We ran transition-state theory on rev-vdW-DF2//r2SCAN+rVV10 on the etch step (*O)Si(OH)3 + H2O(g) → *OH + Si(OH)4(g) (H2O breaking the last Si-O back bond; once the site has reacted with 2 H2O) on amorphous Si$_2$N$_2$O with NH$_2$, OH and NH surface densities of 1.7, 3.4 and 3.4 nm⁻², respectively (initial d(Si-O) = 1.62, 1.63, 1.63, 1.68 Å at the reacting Si, 1.68 Å bond broken, cell area 1.18 nm²) (remark: r2SCAN+rVV10 missed its lab check on barriers; a higher saddle may lie on the way; its edge-sharing tetrahedra may be unusually reactive; one patch of a glass that a learned potential made; one site of one small amorphous model; the surface is metastable, as it has a lower form) and found that its log10 of the rate of crossing the barrier in s⁻¹ (from the gas at 1 Torr, per free site, 25 °C) is -8.3, its log10 of the rate of crossing the barrier in s⁻¹ (from the gas at 1 Torr, per free site, 250 °C) is -3.9, its log10 of the rate of crossing the barrier in s⁻¹ (from the gas at 1 Torr, per free site, 600 °C) is -1.5, its log10 of the rate constant of crossing the barrier in s⁻¹ (from the adsorbed state, 25 °C) is -6.5, its log10 of the rate constant of crossing the barrier in s⁻¹ (from the adsorbed state, 250 °C) is 1.6 and its log10 of the rate constant of crossing the barrier in s⁻¹ (from the adsorbed state, 600 °C) is 5.9.
We ran optB88-vdW//rev-vdW-DF2 on the elementary step SiHI$_3$(ads) → SiHI$_2$(ads) + I(ads) on PF$_3$-precovered (2.9 nm⁻²) δ-Ni$_2$Si(100) with Ni termination, indexed in the b < a < c setting (slab area 1.05 × 10⁻¹⁴ cm² per cell) (remark: the same calculation in rev-vdW-DF2 missed its lab check on clean surfaces' barriers; the layer rearranges into a higher form than its reference, and a lower one may exist) and found that its reverse activation barrier from the separately adsorbed products is 1.20 eV and its energy of the transition state relative to the gas-phase reactant is -2.12 eV.
When an ordered monolayer of the carboxylic acid C13H26O2 (R-COOH → RCOO* + H*, R = dodecyl, H* on a surface anion) on bare rutile TiO2(110) (5.23 molecules per nm², 2 per cell) is calculated with r2SCAN+rVV10 on rev-vdW-DF2 geometries (remark: this kind of calculation missed its lab check; sensitive to the slab's thickness; such changes were mostly too negative; not every molecule is bonded to the surface; protons moved, so the layer isn't quite the equation's product), the change in work function on coating (the step in the vacuum level, with no band bending) is -2.01 eV.
When a single Ga-for-Ni substitution 1.4 Å under the terminating Al plane of NiAl(100) is calculated with BEEF-vdW on rescaled rev-vdW-DF2 geometries (remark: the same calculation in rev-vdW-DF2 missed its lab check on pure metals; the clean slab may be magnetic; run without spin, though it may be magnetic; metastable, as the impurity lies over 1 eV lower away from the site), the substitution energy (Ga taken from gaseous GaH3 minus 3/2 H2, Ni returned to ferromagnetic solid Ni) is 0.46 eV.
When an O vacancy holding one H (charge 0; as H on metal; the missing O was bonded to 3 In; nearest metals In at 1.8 Å, In at 2.0 Å, In at 2.2 Å, Zn at 3.1 Å and Zn at 3.3 Å) in amorphous InGaZnO4 of low density (4.75 g/cm³) is calculated with LAK on r2SCAN geometries (remark: not checked against measurements; a learned potential made the glass; it may ionize in a larger cell; this form is never the stable one in HSE06), the standard deviation of the whole ESR pattern from In, Ga and H hyperfine splittings is 301.8 mT, the standard deviation of the whole ESR pattern from In, Ga and H hyperfine splittings (without the nucleus that adds most) is 150.5 mT and the participation ratio of the spin (as a share of a cell of about 170 atoms) is 0.053.
When the first transition state in the aqueous cleavage of the Si-Si bond of Si(OH)3-Si(OH)3 (a cluster model of silicon) by HF (3 further explicit waters, etchant at 1 mol/L, associative path; at this point: Si-F forms) is calculated with ωB97M-V/SMD//B3LYP-D4, the Si-Si Wiberg bond order (bond to the leaving group) is 0.81, the intrinsic atomic orbital charge on the central Si is 1.47 e, the intrinsic atomic orbital charge on the leaving Si is 1.45 e and the Si-F Wiberg bond order (forming bond) is 0.23.
When the aqueous oxidation of the Si-H bond of Si-H on the dimer of a nine-atom cage cut from Si(100) and capped with H (a cluster model of silicon) by H2O2 with F⁻ (nonconcerted oxidation, 3 additional explicit H₂O, 1 M preformed etchant complex) is calculated with LC-ωPBE-D3(BJ)/SMD//B3LYP-D4 (remark: this method missed its lab check), the Gibbs energy of the reactant complex relative to the separated reactants (25 °C) is 19.7 kJ/mol, the Gibbs energy of the first transition state relative to the separated reactants (Si-O forms and 2 H transfers, 25 °C) is 87.2 kJ/mol, the Gibbs energy of the intermediate relative to the separated reactants (adduct, 25 °C) is 85.6 kJ/mol, the Gibbs energy of the second transition state relative to the separated reactants (H-O forms, Si-H breaks, O-O breaks and H transfer, 25 °C) is 154.8 kJ/mol and the Gibbs energy of the product complex relative to the separated reactants (25 °C) is -383.6 kJ/mol.
When the Mg$_\text{C}$–Vac$_\text{C}$ pair in cubic diamond (C) (charge +1, spin 3/2, about C2h symmetry, nucleus: C with 4 C at 1.53 to 1.56 Å, 4.46 Å from the atom with the most spin, mean of 4 alike) is calculated with HSE (remark: a state with opposed spins is lower; the ground state is unsure), the principal ¹³C hyperfine value (smallest in size) is 4.23 MHz, the principal ¹³C hyperfine value (middle in size) is 4.31 MHz, the principal ¹³C hyperfine value (largest in size) is 6.63 MHz and the core-polarization part of the isotropic ¹³C hyperfine coupling is -0.70 MHz.